Computed values

formula; case; functional; remark; activation barrier from the adsorbed reactant [eV]; reverse activation barrier from the separately adsorbed products [eV]; energy of the transition state less that on the clean surface, both relative to the gas [eV]
the reaction cyclo[C(CHC)CCCHCH]* → cyclo[CCCCHCH]* + CHC* on Ru(10-15) precovered with 8.9 O per nm²; 1.35 nm² cell; RPBE//rev-vdW-DF2; "the layer rearranges into a higher form than its reference, and a lower one may exist; the search may have missed a lower arrangement of the layer"; 1.48; 0.88; 2.33